We ran r2SCAN on an O atom (bonded to 3 In and 1 Zn; 3.08 Å from the defect) at an O vacancy (charge 0; the missing O was bonded to 3 In and 1 Zn; nearest metals Zn at 1.7 Å, In at 1.8 Å, In at 2.2 Å, In at 2.6 Å and Zn at 3.5 Å) in amorphous In-Ga-Zn oxide (In:Ga:Zn = 2:1:1) (remark: not checked against measurements; a learned potential made the glass; with the core hole its sign may differ) and found that its O 1s XPS binding energy shift (initial-state approximation) referenced to the mean of all O sites in the defect-free film is -0.08 eV and its initial-state O 1s core-level shift (CLS) from the same atom's binding energy in the pristine structure is -0.02 eV.
When oxygen vacancy (V_O) close to the interface between amorphous HfO₂ and amorphous InGaZnO₄ (6.7 Å into the amorphous InGaZnO4 from interface 2, total charge 0, reaction: the O vacancy + H2 → 2 H on its cations) is calculated with HISS (remark: one path at one site in one model; may include a change elsewhere in the stack; the reactants have a lower arrangement; the products have a lower arrangement; not checked against measurements), the reaction energy, ΔE is -0.41 eV.